Computed values

amorphous In-Ga-Zn oxide (In:Ga:Zn = 2:1:2), O atom (neighbours Ga at 1.85 Å (which has 4 O), Ga at 1.87 Å (4 O), Zn at 2.09 Å (3 O); 3.16 Å from the defect) at an O vacancy (charge 0; the missing O was bonded to 1 In, 1 Ga and 2 Zn; nearest metals Zn at 1.6 Å, Ga at 1.8 Å, Zn at 1.8 Å, In at 2.9 Å and Zn at 3.4 Å)
functional: LAK ΔSCF on r2SCAN geometries
remark: not checked against measurements; a learned potential made the glass
core-level O 1s binding-energy shift (relative to its element's mean in the defect-free film): 0.13 eV

RuO4(g) → Ru(s) + 2 O2(g)
functional: optB88-vdW//rev-vdW-DF2
remark: this method missed its lab check, putting depositions too far uphill
electronic reaction energy: 3.45 eV
reaction free energy with each gas at 1 bar (200 °C): 2.67 eV
reaction free energy with each gas at 1 bar (300 °C): 2.51 eV
reaction free energy with each gas at 1 bar (400 °C): 2.35 eV

wz-AlN:Be,Ge with 16.7% Be and 16.7% Ge as percentages of all cation sites, zero pressure, one Al32Be8Ge8N48 SQS
functional: GGA-PBEsol
longitudinal sound speed along c at open circuit: 10.05 km/s

diffusion of the interstitial H along the Σ3 (111)[1-10] symmetric tilt grain boundary in CsCl-type RuAl
functional: RPBE
remark: not checked against measurements
migration barrier (along [1-10]): 0.29 eV
migration barrier (along [11-2]): 0.29 eV
migration barrier in the easiest direction minus the bulk's: 0.10 eV
migration barrier in the easiest direction minus the bulk's, plus the segregation energy: 0.05 eV

tetragonal P42/nmc HfO2 with Y substituting 6.25% of the cation sites and charge-compensating vacancies on 1.56% of the O sites, epitaxial constraint: polar phase (001), biaxial strain +2%, orientation of lowest energy for this phase, 1 SQS, Hf30Y2O63
functional: GGA-PBEsol
remark: not checked against measurements; the tetragonal cell is distorted, and is tetragonal only on average
mean optical permittivity: 4.91

amorphous form of In2O3, In atom (neighbours O at 2.08, 2.13, 2.31, 2.40 and 2.61 Å; H at 1.81 Å; nearest metal In at 3.22 Å; 1.81 Å from the defect) at an O vacancy holding one H (charge +1; as H on metal; the missing O was bonded to 3 In; nearest metals In at 1.9 Å, In at 2.3 Å, In at 2.4 Å, In at 3.4 Å and In at 4.0 Å)
functional: LAK ΔSCF on r2SCAN geometries
remark: not checked against measurements; a learned potential made the glass; without the cell's charged background, about 0.2 eV higher per unit of positive charge
core-level In 3d binding-energy shift (relative to its element's mean in the defect-free film): 0.46 eV

Ag at the Σ13 (510)[001] symmetric tilt grain boundary in bcc Mo, one solute atom per 0.76 nm²
functional: r²SCAN
remark: this method missed its lab check
segregation energy from a substitutional site in bulk Mo (negative if bound) (most stable site): -1.19 eV

hydroxylated (101) face of α-cristobalite SiO2 with 4.9 OH nm⁻² present as single silanols, band of the bend of OH bonded to Si (the highest in wavenumber of 3 such; one mode per cell) at the reacting site after the step O-H* + SiMe2(NMe2)2 → O-SiMe(NMe2)2* + CH4, simulation cell of 1.6 nm²
functional: r2SCAN+rVV10
remark: not checked against measurements; the product may have lower forms
infrared intensity (per cell, field normal to the surface): 55 km/mol

alpha-Al2O3, carbon at an interstitial site, total magnetization (μB): 1 for q = +1, 0 for q = 0, metastable minimum for q = 0
functional: r²SCAN
remark: one charge is never the lowest (negative U); one vibration describes it poorly; such values missed their lab check
Huang Rhys factor (charge +1, from the geometry of charge 0): 23
effective phonon energy (charge +1, along the +1/0 configuration coordinate): 80 meV
Huang Rhys factor (charge 0, from the geometry of charge +1): 45
effective phonon energy (charge 0, along the +1/0 configuration coordinate): 64 meV
emission width at 0 K (hole capture at charge 0): 0.55 eV

gas-phase reaction Te(OEt)2 + H2O → Te(OH)(OEt) + EtOH
functional: ωB97M(2)//PBE0-D3(BJ)
remark: not checked against measurements; the barrier from the reactants' complex may be much higher
activation enthalpy at 298 K (one step, from separated reactants): 58.3 kJ/mol

single gas-phase pair of neutral Na and W atoms, lowest-lying state found, measured from the free-atom dissociation limit
functional: scalar-relativistic MP2
remark: not checked against measurements
interaction energy (0.7 Å apart): 366.4 eV
interaction energy (0.8 Å apart): 222.7 eV

fcc Ir(001)/Ir(001) interface with 15.2 × 10¹⁴ O atoms/cm² between the two sides, lower layer first, close-packed rows parallel
functional: PBEsol + spin-orbit coupling + Landauer transport
remark: the same calculation in r2SCAN missed its lab check on sharp joins of pure metals; an idealized interface; a lower structure may exist
specific resistance: 0.938 fΩ m²
mean electron reflection probability: 64.5 %
Landauer conductance per area: 0.6879 ×10¹⁵ S/m²

single gas-phase pair of neutral O and Zn atoms, spin treatment: unrestricted, state: lowest found
functional: scalar-relativistic r2SCAN
expectation value of S² (0.9 Å apart): 0.00
expectation value of S² (1 Å apart): 0.00
expectation value of S² (1.1 Å apart): 0.00
expectation value of S² (1.2 Å apart): 0.00
expectation value of S² (1.3 Å apart): 0.00
expectation value of S² (1.4 Å apart): 0.00

antipolar orthorhombic (Pbca) ZrO2 with Y on 6.25% of the cation sites and Nb on 6.25% of the cation sites, clamped to the polar phase's (001) plane at 0% biaxial strain, in its own lowest orientation, one quasi-random Zr28Y2Nb2O64 cell
functional: HSE06 on r2SCAN+rVV10 geometries
remark: not checked against measurements
highest filled level relative to the polar Pca21 film's (aligned at the anions): -0.13 eV
lowest empty level relative to the polar Pca21 film's (aligned at the anions): -0.10 eV

amorphous In-Ga-O with In:Ga = 2:1, In atom (neighbours O at 2.07, 2.08, 2.19, 2.20 and 2.24 Å; nearest metal Ga at 3.28 Å; 2.59 Å from the defect) at an O vacancy (charge +2; the missing O was bonded to 2 In and 1 Ga; nearest metals Ga at 1.8 Å, In at 2.5 Å, In at 2.6 Å, In at 2.9 Å and In at 3.4 Å)
functional: r2SCAN ΔSCF
remark: not checked against measurements; a learned potential made the glass; includes a lasting rearrangement of the glass; without the cell's charged background, about 0.2 eV higher per unit of positive charge
core-level In 3d binding-energy shift (relative to its element's mean in the defect-free film): 0.47 eV

amorphous Ga-Zn-O with Ga:Zn = 1:1, O atom (bonded to 2 Ga and 2 Zn at 1.85 to 2.11 Å), non-defective cell, melt-quench realization 2
functional: LAK on r2SCAN geometries
remark: such values missed their lab check; a learned potential made the glass
quadrupole coupling C_Q of ¹⁷O: 1.75 MHz

a-Si3N4 surface bearing 4.3 NH2 groups and 4.3 NH groups per nm², reaction [C2H3O2]* + WF6 → F* + [C2H3O2]WF5 at a full inhibitor layer of acetic acid (bound by AcOH + NH2* → C2H3O2* + NH3; 4.3 per nm²), supercell area of 1.16 nm²
functional: r2SCAN+rVV10
remark: not checked against measurements; its edge-sharing tetrahedra may be unusually reactive; one patch of a glass that a learned potential made; the by-product is still bonded; the slab has a lower form
reaction energy (from the separated reactants to an intermediate that still holds the by-product): 0.83 eV

P2 on Si-terminated Mo3Si(110)
functional: optB88-vdW//rev-vdW-DF2
remark: the same calculation in rev-vdW-DF2 missed its lab check; a bond is so stretched that an adsorbate may be little more than its pieces
formation energy (against PH3(g) and H2(g)): -2.28 eV

amorphous Ga-Zn-O with Ga:Zn = 1:2, O atom (bonded to 2 Ga and 2 Zn; 3.31 Å from the defect) at an O vacancy (charge 0; the missing O was bonded to 1 Ga and 2 Zn; nearest metals Ga at 1.5 Å, Zn at 1.6 Å, Zn at 2.0 Å, Ga at 3.1 Å and Zn at 3.6 Å)
functional: LAK on r2SCAN geometries
remark: such values missed their lab check; a learned potential made the glass
quadrupole coupling C_Q of ¹⁷O: -2.50 MHz

gas-phase dissociation SiH3(CH2tBu) → SiH3 + CH2tBu
functional: r2SCAN-D4//ωB97X-D3(BJ)
remark: not checked against measurements
bond dissociation energy at 0 K: 3.28 eV

ZnEt2 adsorbed on Si0.5Ge0.5(100)-(2×1), with one Cl on each dimer atom, non-dissociative adsorption, θ = 0.82 nm⁻²
functional: r2SCAN+rVV10
remark: one random arrangement of the alloy; at best metastable, as a reacted form is lower in r2SCAN+rVV10
deformation energy of the surface: 0.00 eV
deformation energy of the adsorbate: 0.00 eV
interaction energy of the deformed adsorbate and surface: -0.43 eV
nonlocal dispersion term of the adsorption energy: -0.28 eV

an isolated pair of neutral Ar and Lu atoms, lowest electronic state found
functional: scalar-relativistic r2SCAN
energy of the next electron configuration found above the lowest (1.3 Å apart): 0.79 eV
energy of the next electron configuration found above the lowest (1.4 Å apart): 0.55 eV
energy of the next electron configuration found above the lowest (1.5 Å apart): 0.38 eV
energy of the next electron configuration found above the lowest (1.6 Å apart): 0.28 eV
energy of the next electron configuration found above the lowest (1.8 Å apart): 0.18 eV
energy of the next electron configuration found above the lowest (2 Å apart): 0.12 eV

substitutional F on the O site in amorphous In-Zn-O (In:Zn = 2:1), 3-fold O site, pre-defect bonds to In of 2.09/2.09/2.12 Å
functional: HSE
remark: a learned potential made the glass; not checked against measurements; one site in one model
reaction energy of filling the O vacancy (negative if favourable) (from ½F2, charge 0 when empty and +1 when filled, Fermi level at the conduction band minimum): -4.44 eV
reaction energy of filling the O vacancy (negative if favourable) (from ½F2, charge +2 when empty and +1 when filled, Fermi level at the conduction band minimum): -3.30 eV

reaction [PtCl(H2O)3]⁺ + Cl⁻ ⇌ [PtCl2(H2O)2] + H2O in aqueous solution
functional: PBE0-D3(BJ)/SMD//B3LYP-D4 with 12 explicit outer waters
remark: the same calculation in ωB97M-V/SMD missed its lab check; the method's mean absolute error on like measurements is 2.2 log units
log10 of the binding constant at 25 °C: 3.2